[r²SCAN+rVV10//rev-vdW-DF2] Ru(CH3C(O)CHC(CH2)O)(acac)* → Ru(acac)* + CH3C(O)CHC(CH2)O* on the Ru(0001) surface, acac: acetylacetonate (remark: this method puts whole depositions too far uphill): reaction energy with each species adsorbed separately = 0.42 eV